First-principles data

Calculations on H bound to a monovacancy in Ta (elemental tantalum) (P4$_2$/mnm, No. 136) (energetically favoured Ta site, H bonded to 4 Ta, with vacancy creation, H$_2$ gas as H source) with RPBE on rescaled r²SCAN geometries (remark: not checked against measurements) yield a solution energy (without zero-point energy) of 2.33 eV and a solution energy (with zero-point energy from r2SCAN) of 2.37 eV.
With DFT-r2SCAN, we obtain for an extra Zr atom in amorphous InGaZnO4 (charge +4, Fermi level at mid-gap, mean over cells' lowest sites) (remark: not checked against measurements; a learned potential made the glass) a solution energy (against bulk Zr) of -8.63 eV and a solution energy (against a free Zr atom) of -14.29 eV.
With DFT-r2SCAN, we obtain for an extra Ti atom in amorphous Al3O3N (charge +4, Fermi level at mid-gap, mean over cells' lowest sites) (remark: not checked against measurements; a learned potential made the glass) a solution energy (against bulk Ti) of 0.22 eV and a solution energy (against a free Ti atom) of -4.43 eV.
With PBEsol on r²SCAN geometries, we obtain for Ni on Al's site in ScAl (Pm-3m) (remark: not checked against measurements) a solution energy (against bulk Ni and bulk Al) of 0.31 eV.
Calculations on Mo-site Ca in MoC (molybdenum monocarbide) (P-6m2, No. 187) with DFT-r2SCAN (remark: not checked against measurements) yield a solution energy (against bulk Ca and bulk Mo) of 5.17 eV.
Calculations on H bound to the Si vacancy in NbSi$_2$ (niobium disilicide) (P6$_2$22, No. 180) (H adjacent to 1 Si and 1 Nb, including the cost of creating the Si vacancy, relative to gas-phase H$_2$ and pure silicon) with DFT-r2SCAN (remark: not checked against measurements) yield a solution energy (without zero-point energy) of 2.33 eV and a solution energy (with zero-point energy) of 2.38 eV.
With DFT-r2SCAN, we obtain for Hf-site Ni in HfC (hafnium(IV) carbide) (Fm-3m, No. 225) (remark: not checked against measurements) a solution energy (against bulk Ni and bulk Hf) of 6.11 eV.
Calculations on Re on Al's site in RuAl (Pm-3m) (rich limits set by the pure elements or spontaneous vacancies, ignoring other compounds) with RPBE on r²SCAN geometries (remark: not checked against measurements) yield a solution energy (Ru-rich, Re from bulk Re) of -0.31 eV and a solution energy (Al-rich, Re from bulk Re) of 0.95 eV.